With a collision-limit estimate on r²SCAN-D4//PBE0-D3(BJ) with Lindemann falloff, we obtain for the gas-phase reaction Ru(Me-amd)2(CO)2 → Ru(Me-amd)2(CO) + CO (Me-amd: N,N'-dimethylacetamidinate) (remark: not checked against measurements) a log₁₀ k_ub (s⁻¹), upper bound at T = 300 °C and p(N2) = 100 Pa of 0.0. Calculations on the 14 O atoms (those within 4 Å of the defect) at an O vacancy (charge +2; the missing O was bonded to 3 In and 1 Zn; nearest metals Zn at 2.0 Å, In at 2.4 Å, In at 2.5 Å, In at 2.6 Å and In at 3.3 Å) in amorphous In-Zn-O with In:Zn = 2:1 with r²SCAN (remark: not checked against measurements; a learned potential made the glass; without the cell's charged background, about 0.2 eV higher per unit of positive charge) yield an average initial-state O 1s core-level binding energy shift relative to the same atoms in the defect-free structure of 0.30 eV. With r²SCAN+rVV10, we obtain for interstitial Mo in Ge4Se3S (P-1) (an ordered alloy) (remark: this charge state isn't settled) a r_min(Mo–S), charge state q = +2 of 2.39 angstrom and a r_min(Mo–Ge), charge state q = 0 of 2.38 angstrom. Calculations on oxygen interstitial (O_i) in amorphous In-Ga oxide with In:Ga = 1:1 (site whose q = 0 relaxed structure is a peroxide, cation distances 2.00 Å (Ga) and 2.16 Å (In) for one O, 2.22, 2.34 and 2.53 Å (all In) for the other) with HSE (remark: a learned potential made the glass; not checked against measurements, and a related check on crystals missed; the RPA puts such levels lower in energy; one site in one model; includes a lasting rearrangement of the glass) yield a transition level ε(0/-2) measured down from the CBM of 1.22 eV.